Simulation summary

Compound & Symmetry & Theory & Result \\
\hline
In4Sb3P & Cm, no. 8 & r2SCAN meta-GGA & mean distance from Sb to its 4 nearest neighbours 2.816 Å; mean distance from P to its 4 nearest neighbours 2.641 Å \\
Bi3AlIn4Sb2 & C2, no. 5 & r2SCAN meta-GGA & mean distance from Sb to its 4 nearest neighbours 2.811 Å; mean distance from Bi to its 4 nearest neighbours 2.888 Å \\
Zn2Ga2Sn2Bi5Sb & C2 & r2SCAN meta-GGA & mean distance from Sb to its 4 nearest neighbours 2.656 Å; mean distance from Bi to its 4 nearest neighbours 2.819 Å \\
Al3Ga2InAs4Sb2 & Cm, no. 8 & r2SCAN meta-GGA & mean distance from Sb to its 4 nearest neighbours 2.642 Å \\
ZnMgSi2Sb3P & P1, no. 1 & HSE06 hybrid DFT & mean distance from Sb to its 4 nearest neighbours 2.654 Å \\